{"formula": "InAlN2", "sg": "R-3m", "xc": "PET-MAD-S 1.6 (machine-learned potential)", "lowest zone-center optical phonon frequency (negative if imaginary) [cm⁻¹]": 112.3}